Crystal & System & Theory & Remark & C_Q (e²qQ/h) of ⁶⁷Zn [MHz] \\
\hline
amorphous InGaZnO4 (cooled at 270 K/ps) & Zn atom (bonded to 4 O; 3.62 Å from the defect) at interstitial H (charge -1; as a hydroxyl; nearest metals Ga at 2.4 Å, In at 2.5 Å, Zn at 2.6 Å, In at 2.7 Å and Zn at 2.7 Å) & LAK on r2SCAN geometries & such values missed their lab check; a learned potential made the glass; it may ionize in a larger cell; metals trap two of the electrons, and in HSE06 such forms are almost never as stable as charge +1; includes a lasting rearrangement of the glass & -24.2 \\